DFT results

PBEsol ΔSCF on r2SCAN+rVV10 geometries run on (0001) face of beta-Si3N4 bearing 6.0 NH2 and 6.0 NH species per square nanometre, F atom (bonded to Ti; accepting an H bond from N; one of 2 alike) of intact adsorbed TiF4, 0.67 nm⁻² coverage (remark: not checked against measurements) finished: F 1s binding energy shift relative to F bonded to Ti in gas-phase TiF4 = -3.62 eV
rev-vdW-DF2 run on hydroxylated α-cristobalite SiO2(101) (single silanols, 4.9 OH/nm²), band of the symmetric N-H stretch of NH2 bonded to Mo (one mode per cell) at the reacting site after the step O-MoCl4* + NH3 → O-MoCl3(NH2)* + HCl (earlier: MoCl5 binds at O-H and loses Cl as HCl), supercell cross-section 1.6 nm² (remark: the product may have lower forms) finished: avg. bond length (stretching bonds) = 1.027 Å
rev-vdW-DF2 run on BuPO3H2 adsorbed on TiN(111), with a full layer of O in the places of the next N, adsorbed as the whole molecule, 0.68 per square nanometre (remark: not checked against measurements; an idealized termination; at best metastable, as a reacted form is lower in r2SCAN+rVV10; a bond of the surface opens) finished: E_ads (negative for stable adsorption) = -1.86 eV
ωB97M-V//PBE0-D3(BJ) run on gaseous Sn(dmap)2, dmap: 1-dimethylamino-2-propoxo finished: ground-spin-state multiplicity = 1
transition-state theory on rev-vdW-DF2//r2SCAN+rVV10 (no better than guessing on published processes) run on Si(110), with one H on each top Si atom versus amorphous HfO2 with 6.7 OH per nm², initial uptake of MoO2Cl2 after the inhibitor (dimethylamino)trimethylsilane (100 Pa; a full layer wherever it stays), precursor partial pressure 10 Pa (remark: this method missed its lab check on sticking probabilities; first steps on ideal surfaces, not a film's selectivity; one patch of a glass that a learned potential made; the limits are for a further step that takes 1 s or no time; this approach missed its lab check on selectivity) finished: lower limit of log10 of the uptake rate on H-terminated Si(110) over that on HfO2 (250 °C) = -6.4, upper limit of log10 of the uptake rate on H-terminated Si(110) over that on HfO2 (250 °C) = -5
HSE06 on r2SCAN geometries run on interstitial Ru in amorphous Zn2SiO4, in charge state +3, EF = (E_VBM + E_CBM)/2, averaged over the most favourable site per cell (remark: not checked against measurements; a learned potential made the glass) finished: insertion energy relative to an isolated Ru atom = -4.08 eV
r2SCAN+rVV10 run on W(110), with half a layer of O in threefold hollows (2×1), reaction SiMe3(NMe2) → SiMe3* + NMe2* (dissociative adsorption), 1.13 nm² cell finished: d(Si–N) at the TS (bond cleaved) = 2.21 Å, lower bound on the magnitude of the imaginary frequency at the transition state = 70 1/cm
rev-vdW-DF2 run on solid C8H18Cl4Si2 (SMILES CC(C)(C)[Si](Cl)(Cl)[Si](Cl)(Cl)C(C)(C)C), crystal of discrete molecules packed in P-1, 1 f.u. in the primitive cell (remark: this method missed its lab check on differences between like compounds; probably too high, as the crystal has no thermal expansion or disorder) finished: Δ_subS at 298 K and 1 bar = 211 J/(mol K)
HSE run on model 4 of the polar SiO2/4H-SiC interfaces, Si atom (bonded to 4 C at 1.85 to 1.89 Å; 1.9 Å from the defect's centre; 1.4 Å into the 4H-SiC from the interface at the C face (000-1) of 4H-SiC) at a C dangling bond (backed by three Si) (charge 0; spin moment 1 μB; 0.9 Å into the 4H-SiC from the interface at the C face (000-1) of 4H-SiC) in a stack (remark: one small model of the interface) finished: ground-state intrinsic atomic orbital charge q_IAO of Si = 1.07 e
harmonic transition-state theory on rev-vdW-DF2 run on elementary step SiF3* + * → SiF2* + F* on Mo(111) (remark: this method missed its lab check on barriers) finished: log10 k_fwd (s⁻¹) at 200 °C = 8.1, log10 k_fwd (s⁻¹) at 300 °C = 9.1, log10 k_fwd (s⁻¹) at 400 °C = 9.7, log10 kb (s⁻¹ per site, unit coverages) at 300 °C = 8.1
a collision-limit estimate on CCSD(T)//PBE0-D3(BJ) run on gas-phase reaction HfCl(OiPr)3 → HfCl(OiPr)2 + OiPr (remark: not checked against measurements) finished: common logarithm of an upper bound on the high-pressure-limit rate constant in s⁻¹ at 200 °C = -37.5, common logarithm of an upper bound on the high-pressure-limit rate constant in s⁻¹ at 300 °C = -27.4, common logarithm of an upper bound on the high-pressure-limit rate constant in s⁻¹ at 400 °C = -20.3
r2SCAN+rVV10 run on Cl-covered Ge(001)-2×1, reaction H2(g) + Cl* → H* + HCl(g) (exchange with a surface group; the two bonds swap partners) at a surface Sn atom next to Ge, 2.56 nm² cell finished: TS distance between the H and Sn atoms that become bonded = 1.93 Å, TS distance between the H and Cl atoms that become bonded = 1.58 Å, transition-state interatomic distance of the H–H bond broken in the reaction = 1.01 Å, d(Sn–Cl) at the TS (bond cleaved) = 2.75 Å, lower bound on the magnitude of the imaginary frequency at the transition state = 1055 1/cm
r²SCAN run on 4H-SiC, Cd_Si defect, at the h site of Si, total magnetic moment 2 μ_B for q = 0 and 1 μ_B for q = -1 (remark: such barriers missed their lab check, and real ones can be far lower) finished: Marcus hole-capture barrier, q = -1 = 0.20 eV
HSE run on aluminum nitride AlN, Mg_Al-Si_Al pair, lowest-energy configuration for each charge state (remark: not checked against measurements) finished: relaxation volume (charge state +1, electron reservoir at the VBM) = 1.8 Å^3, defect relaxation volume in charge state +1 at EF = E_CBM = 8.7 Å^3, change in formation energy per unit tensile biaxial strain in the (001) plane for charge state +1 with the Fermi level at the valence band maximum = 0 meV/%, strain sensitivity of the defect formation energy under [100] uniaxial tensile stress, signed minimum over orientations (q = +1, Fermi level at VBM) = -9 meV/%, max. dE_f/dε over orientations (uniaxial stress ∥ [100], tensile ε > 0, q = +1, EF = E_VBM) = 5 meV/%
r²SCAN run on Ge-doped 3C-SiC (F-43m) with 6.25% of the C sites substituted (3.0×10²¹ cm⁻³), non-SOC calculation, ordered array of neutral impurities, host at its undoped r2SCAN lattice constants (remark: not checked against measurements; the conduction band edge is ill-defined) finished: doping-induced energy shift of the bottom level of the split CB edge manifold = -0.441 eV, spectral weight of the lowest CBM-derived level = 31 %, energy shift on doping of the second-lowest component of the split conduction band minimum = 0.118 eV, spectral weight of the second-lowest level of the split conduction band edge = 65 %
r2SCAN+rVV10 run on antiparallel PtS2 bilayer undergoing an interlayer translation from the AbC AcB to the AbC BaC registry, bottom-up stacking notation, uppercase anions (remark: not checked against measurements) finished: monolayer 2D elastic constant C11 = 96.4 N/m, monolayer 2D elastic constant C12 = 26.7 N/m
r2SCAN+rVV10//rev-vdW-DF2 run on splitting of Ta(HN(CH3)2)(NH) into Ta(NH) and HN(CH3)2 (all species adsorbed) on nitrogen-terminated epsilon-TaN(10-11) (remark: the same calculation in rev-vdW-DF2 missed its lab check; the barrier may be too low, as DFT didn't follow the whole path; the barrier may be far too high, as the path may not begin at the reactant's lowest pose) finished: forward barrier Ea,fwd, referenced to the adsorbed reactant = 1.15 eV
r2SCAN+rVV10 run on freestanding (112)-oriented tetragonal HfO2 (P42/nmc) thin film with a thickness of 8 cation layers, 3 adsorbed HCl per face per 36 Å² surface unit cell, indices based on a 3.6 × 3.6 × 5.2 Å unit cell (remark: not checked against measurements; it may have no barrier to the lower form; only metastable) finished: vertical distance from cation layer 1 to cation layer 2, counted from the surface and averaged over the upper and lower faces = 1.776 Å, vertical distance from cation layer 2 to cation layer 3, counted from the surface and averaged over the upper and lower faces = 1.776 Å, vertical distance from cation layer 3 to cation layer 4, counted from the surface and averaged over the upper and lower faces = 1.841 Å, vertical distance from cation layer 4 to cation layer 5, counted from the surface and averaged over the upper and lower faces = 1.758 Å
r2SCAN+rVV10 run on Re_4 on clean α-Al2O3(0001), adsorbed without reacting with the surface (remark: this method missed its lab check; the flat form isn't level) finished: energy of the heaped or upright form less the flat-lying form = 0.38 eV
PBE0-D3(BJ)/SMD//B3LYP-D4 run on aqueous cleavage of the Si-H bond of Si(AsH2)(SiH3)(OH)-H (a cluster model of silicon with arsenic) by F⁻, explicit solvation by 3 further H2O, 1 mol dm⁻³ etchant, associative mechanism as an alternative to the lowest route found (remark: this method missed its lab check) finished: Δ‡G at 25 °C (greatest increase from the reactants or any preceding local minimum) = 83.8 kJ mol⁻¹
r2SCAN+rVV10 run on otherwise adsorbate-free Si0.5Ge0.5(001) 2×1 surface, epitaxially strained to Si (−2.0%), reaction Si2H5* → SiH(SiH3)* + H* (decomposition of an adsorbed fragment; the group's H moves to a surface Si atom that is three or more bonds from its site, and its Si atom bonds to a surface Si atom that is bonded to its site) at the two atoms of one dimer (Si-Si2H5 and Si-H), periodic surface cell, 2.36 nm² (remark: one random arrangement of the alloy) finished: r(H-Si), bond formed, in the product geometry = 1.49 Å, d(Si-Si) of the new bond, product = 2.37 Å
scalar-relativistic r2SCAN run on isolated neutral Te–Pt atom pair, lowest unrestricted SCF solution located finished: net number of unpaired electrons at 0.4 Å = 2, net number of unpaired electrons at 0.45 Å = 0.00, net number of unpaired electrons at 0.5 Å = 0.00, net number of unpaired electrons at 0.6 Å = 2, net number of unpaired electrons at 0.7 Å = 0.00, net number of unpaired electrons at 0.8 Å = 0.00
ωB97M-V/C-PCM//B3LYP-D4 run on aqueous cleavage of the Si-O bond of Si(OSi(OH)3)F2-OSi(OH)3 (a cluster model of SiO2) by OH⁻, plus 3 explicit H2O, etchant conc. 1 M, proceeding associatively (remark: this method missed its lab check; the change with temperature is unreliable) finished: common logarithm of the transition-state theory (TST) rate per bond per second in 1 molar etchant at 80 °C = 5.8
rev-vdW-DF2//r2SCAN+rVV10 run on atomic Cl adsorbed on fluorinated anatase TiO2(001), with 4.7 terminal F per nm², adsorbate density 0.78 nm^-2 (remark: not checked against measurements; distant slab atoms move, so it may depend on the cell's size; the real surface's reconstruction is left out) finished: E_ads (negative for stable adsorption) = -0.69 eV, adsorption energy referenced to half a gas-phase Cl2 molecule = 0.73 eV